Calculated properties

Y2AuAg3 (P4mm), (110) surface, 7.8 Å film by r2SCAN -> electronic DOS in a window of about ±0.2 eV centered on the Fermi energy 0.688 states/eV per atom
Bi2Si3O9 (No. 176) by HSE06 -> calculated largest energy gap near the Fermi level 5.084 eV, calculated HOMO-LUMO gap 5.084 eV
RuRh5Al6 (Immm), Ga substituting for Al (next to 6 Rh and 2 Ru), 1 in 12 by r2SCAN -> electronic DOS in a window of about ±0.4 eV centered on the Fermi energy 0.167 states/eV per atom
LTO lanthanum copper oxide by LDA -> electronic DOS in a window of about ±0.4 eV centered on the Fermi energy 0.153 states/eV per atom
SrPtGa3(100) surface (No. 63), 9.4 Å thick film by HSEsol -> vacuum work function 3.89 eV
NbWCr2 (No. 123), Mo at the W position (Mo_{W}), on 1 of 8 sublattice sites by PBEsol -> electronic DOS in a window of about ±0.4 eV centered on the Fermi energy 0.637 states/eV per atom
molybdenum diarsenide (MoAs2) (No. 4) by r2SCAN -> electronic DOS in a window of about ±0.4 eV centered on the Fermi energy 0.226 states/eV per atom
η-Fe5Si3, In at the Fe position (In_{Fe}) (15-fold site), on 1 of 20 sublattice sites by SCAN+rVV10 -> electronic DOS in a window of about ±0.4 eV centered on the Fermi energy 0.586 states/eV per atom, spin polarisation in the vicinity of the Fermi level -53.77 %, largest single-site spin moment (m_max) 2.308 μ_B
Sr2Pt2In (No. 15) by AM05 -> electronic DOS in a window of about ±0.2 eV centered on the Fermi energy 0.379 states/eV per atom
Pt2GaSi(001) surface (No. 11), 18.7 Å thick film by MS1 -> calculated VBM–CBM gap 0.00 eV
Ga3AlP3As (Pmm2), neutral Ga vacancy (site 2 of 3), 32-atom cell by r2SCAN -> average outward breathing displacement of the defect's nearest neighbours -0.029 Å, max. displacement of host atoms 0.085 Å
NbSnPt2S8 (No. 12), neutral Sn-on-Pt antisite defect (Sn_{Pt}), 24-atom simulation cell, with respect to the elemental phases by r2SCAN (remark: doubtful: it includes the strain energy of another functional's geometry) -> defect formation enthalpy ΔHf -0.16 eV
CdZn3O4 (Pmn21) by r2SCAN -> unit-cell parameter a 6.656 Å, lattice parameter b 5.757 Å, unit cell dimension c 5.339 Å
Nb4IrPd3Si4 (No. 6), neutral Pd-on-Nb antisite defect (Pd_{Nb}) (site 2 of 4), 24-atom simulation cell by HSE06 -> electronic DOS in a window of about ±0.4 eV centered on the Fermi energy 0.372 states/eV per atom
strontium diiodide (SrI2) (No. 61) by r²SCAN+D3(BJ) -> calculated largest energy gap near the Fermi level 4.495 eV, calculated HOMO-LUMO gap 4.495 eV
In2Ga6Se7S (No. 8), sheet, 2-layer by PBEsol+D3(BJ) -> calculated VBM–CBM gap 1.41 eV
HAlSeO5 (No. 15) by WC -> calculated VBM–CBM gap 3.06 eV
RaAs2O6(10-11) surface (No. 162), 3.5 Å thick film by r²SCAN+rVV10 -> CBM depth below vacuum 2.55 eV
Ca2MnO4 (Pbam), (010) surface, 4.6 Å film by r²SCAN+rVV10 -> calculated VBM–CBM gap 1.57 eV
titanium(III) nitride (TiN), Sb at the Ti position (Sb_{Ti}), on 1 of 27 sublattice sites by HSE06 (remark: doubtful: it includes the strain energy of another functional's geometry) -> substitution energy 8.14 eV
HfZrS2Se2 (No. 11), sheet, 1L by rVV10 -> ionization potential (IP) 6.01 eV
Sn3GeP4 (C2/m) by rev-vdW-DF2 -> formation energy from the elements 0.06 eV/atom
BeHg3Te4 (I-42m), (100) surface, 12.6 Å film by r2SCAN (remark: doubtful: the cells may differ in a second way, such as a distortion that only some of them made, so their differences needn't come from the stated change) -> CBM depth below vacuum 4.16 eV
Pt3Ge2Si2(001) surface (No. 12), 10.0 Å thick film by HSE06 -> calculated VBM–CBM gap 0.00 eV
InAl2N3(010) surface (No. 44), 14.6 Å thick film by TM -> CBM depth below vacuum 4.36 eV
ordered Mg0.25Zn0.75O(010) surface (No. 11), 4.5 Å thick film by HSE06 (remark: doubtful: it includes the strain energy of another functional's geometry) -> γ_surf 1.94 J m-2
CsLiSeO4 (No. 216) by PBEsol -> formation energy from the elements -1.48 eV/atom
CsY2TlSe4 (No. 187) by SevenNet-l3i5 (machine-learned potential) -> modulus of rigidity (Hill average) 17.42 GPa, Young's modulus (Voigt–Reuss–Hill average) 44.98 GPa, elastic stiffness c11 60.80 GPa, elastic stiffness c12 22.70 GPa, elastic stiffness c13 23.50 GPa, elastic stiffness c33 61.86 GPa
Pb3SnSSe3 (No. 25), neutral vacant Pb site (Vac_{Pb}) (site 1 of 3), 32-atom simulation cell, with respect to the elemental phases by optPBE-vdW (remark: doubtful: it includes the strain energy of another functional's geometry) -> defect formation enthalpy ΔHf 1.69 eV
Mn3Ge (No. 194) by PBEsol -> unit-cell parameter a 5.086 Å, unit cell dimension c 4.106 Å, theoretical density 8.573 g/cm³, average distance from each atom to its closest neighbor 2.477 Å, separation of the closest pair of atoms 2.455 Å; vs lab value: a = 5.36, c = 4.32 Å (hexagonal DO19)
columbium (Nb), substitutional Mn (Mn_{Nb}), on 1 of 54 sublattice sites by r2SCAN -> unit-cell parameter a 3.295 Å, mean distance between the dopant and its 8 nearest neighbours 2.755 Å, change in cell volume per atom -0.804 %
BaAg2SnS2Se2(100) surface (No. 5), 8.2 Å thick film by mBEEF -> ionization potential (IP) 5.54 eV